According to PET-MAD-S 1.6 (machine-learned potential), Sn₃Pt₄SiS₄ (space group #1) has a shear modulus (Hill average) of 69.42 GPa, a Young's modulus (Hill average) of 174.6 GPa, a highest zone-centre vibration of the computed cell of 350.2 cm⁻¹, an energy of mixing from PtSiS and PtSnS in the Pca21 structure of 33.83 meV/atom, a Poisson's ratio (Hill average) of 0.258 and a longitudinal speed of sound in a polycrystal of 4.726 km/s.
At the PET-OMAD-S (machine-learned potential) level, Nb₃Ta₄ (space group #191) shows a shear modulus (Hill average) of 44.07 GPa, a Young's modulus (Hill average) of 121.8 GPa, an elastic constant C11 of 243.3 GPa, an elastic constant C12 of 147.6 GPa, an elastic constant C13 of 125.0 GPa and an elastic constant C33 of 267.6 GPa.
At the PET-OMat-S (machine-learned potential) level, Y₄SeS₅ (space group #2) shows a shear modulus (Hill average) of 30.21 GPa, a Young's modulus (Hill average) of 75.46 GPa, a highest zone-centre vibration of the computed cell of 297.9 cm⁻¹, an energy of mixing from Y2Se3 and Y2S3 in the C2/c structure of -3.833 meV/atom, a Poisson's ratio (Hill average) of 0.249 and a longitudinal speed of sound in a polycrystal of 4.934 km/s.
At the PBEsol level, SrBaPCl (space group #160) shows a shear modulus (Hill average) of 18.37 GPa, a Young's modulus (Hill average) of 46.30 GPa, an elastic constant C11 of 62.88 GPa, an elastic constant C12 of 20.81 GPa and an elastic constant C13 of 21.28 GPa.
At the PET-MAD-S 1.6 (machine-learned potential) level, RhMoNb₆ (space group #65) shows a shear modulus (Hill average) of 55.75 GPa, a Young's modulus (Hill average) of 149.0 GPa, a Poisson's ratio (Hill average) of 0.337, a longitudinal speed of sound in a polycrystal of 4.970 km/s, a transverse speed of sound in a polycrystal of 2.467 km/s and an elastic Debye temperature of 319.7 K.
According to PET-OMat-S (machine-learned potential), MoGeSi (space group #65) has a shear modulus (Hill average) of 141.3 GPa, a Young's modulus (Hill average) of 334.8 GPa, a Poisson's ratio (Hill average) of 0.185, a longitudinal speed of sound in a polycrystal of 6.963 km/s, a transverse speed of sound in a polycrystal of 4.329 km/s and an elastic Debye temperature of 583.4 K.
At the MACE-MPA-0 (machine-learned potential) level, Sn₂Mo₃V₃ (space group #155) shows a shear modulus (Hill average) of 81.65 GPa, a Young's modulus (Hill average) of 211.9 GPa, an elastic constant C11 of 269.9 GPa, an elastic constant C12 of 116.7 GPa, an elastic constant C13 of 131.6 GPa and an elastic constant C33 of 270.7 GPa.
According to SevenNet-l3i5 (machine-learned potential), Al₃CuRu₂ (space group #123) has a shear modulus (Hill average) of 52.24 GPa, a Young's modulus (Hill average) of 140.3 GPa, an elastic constant C11 of 242.8 GPa, an elastic constant C12 of 132.2 GPa, an elastic constant C13 of 109.5 GPa and an elastic constant C33 of 178.2 GPa.